DFT results

| compound | method | remark | log10 of the forward rate coefficient in s⁻¹ at 200 °C | log10 of the forward rate coefficient in s⁻¹ at 300 °C | log10 of the forward rate coefficient in s⁻¹ at 400 °C | common logarithm of the rate constant of the back reaction in s⁻¹ per site, at 300 °C and unit coverages |
|---|---|---|---|---|---|---|
| bond scission in cyclo[C(C(CH2)2)CH(O)CHC(CH2)CHCH]* that forms cyclo[C(C(CH2)2)CH(O)CHC(CH)CHCH]* and an adatom of H on Ru(0001) | harmonic transition-state theory on r2SCAN+rVV10//rev-vdW-DF2 | the same calculation in rev-vdW-DF2 missed its lab check on barriers | 4.1 | 5.7 | 6.8 | 7.4 |